* GdIn2Ni9 (P4/mbm): r2SCAN density 9.42 g/cm3, energy above the lowest-energy combination of other phases 5 meV/atom, E_coh 4.43 eV atom⁻¹, DOS at EF 0.77 per eV per atom
* Mn2Rh (I4/mmm): r2SCAN+rVV10 density 8.48 g/cm3, energy above the lowest-energy combination of other phases -39 meV/atom, E_coh 4.65 eV atom⁻¹, DOS at EF 0.20 per eV per atom
* Co3LaSi2 (Imma): r2SCAN density 7.30 g/cm3, energy above the lowest-energy combination of other phases 37 meV/atom, E_coh 5.08 eV atom⁻¹, DOS at EF 0.24 per eV per atom
* Ag2CdSiS4 (Pc): r2SCAN density 4.51 g/cm3, E_coh 3.49 eV atom⁻¹
* α-Ca3N2: r2SCAN+rVV10 density 2.68 g/cm3, energy above the lowest-energy combination of other phases -67 meV/atom, E_coh 4.25 eV atom⁻¹; vs measured: density 2.63 g/cm³ (given as specific gravity)
* BiIn7Rb2 (P4mm): r2SCAN+rVV10 density 6.18 g/cm3, energy above the lowest-energy combination of other phases 9 meV/atom, E_coh 2.52 eV atom⁻¹, DOS at EF 0.33 per eV per atom
* Tb2SnS5 (Pbam): r2SCAN+rVV10 density 5.99 g/cm3, energy above the lowest-energy combination of other phases -5 meV/atom; vs measured: density 6.002 g/cm³ (orthorhombic, from X-ray cell)
* AgHf7O16 (P1): r2SCAN density 10.00 g/cm3, energy above the lowest-energy combination of other phases 99 meV/atom, E_coh 7.11 eV atom⁻¹
* Li2MnW2O8 (P-1): r2SCAN+U density 6.68 g/cm3, energy above the lowest-energy combination of other phases -3 meV/atom
* CuGaHg2Se4 (I-42m): r2SCAN+rVV10 density 7.05 g/cm3, energy above the lowest-energy combination of other phases 24 meV/atom, E_coh 2.81 eV atom⁻¹
* chalcopyrite As2MgSi: r2SCAN density 3.60 g/cm3, energy above the lowest-energy combination of other phases -21 meV/atom, E_coh 3.45 eV atom⁻¹
* Ga15Ir24La8Ti (Cmm2): r2SCAN density 13.32 g/cm3, energy above the lowest-energy combination of other phases 13 meV/atom, E_coh 5.96 eV atom⁻¹, DOS at EF 0.56 per eV per atom
* Rb2CrO4 (Pnma): r2SCAN density 3.68 g/cm3, energy above the lowest-energy combination of other phases -193 meV/atom, E_coh 4.48 eV atom⁻¹; vs measured: density 3.518 g/cm³ (298 K)
* C3Sb4Sc10 (I4/mmm): r2SCAN density 4.89 g/cm3, energy above the lowest-energy combination of other phases 0 meV/atom, E_coh 5.25 eV atom⁻¹, DOS at EF 0.71 per eV per atom
* HoBiSe3 (Pnma): r2SCAN+rVV10 density 7.81 g/cm3, energy above the lowest-energy combination of other phases 61 meV/atom
* Se4SnZn2 (I-4): r2SCAN density 5.23 g/cm3, energy above the lowest-energy combination of other phases 22 meV/atom, E_coh 2.98 eV atom⁻¹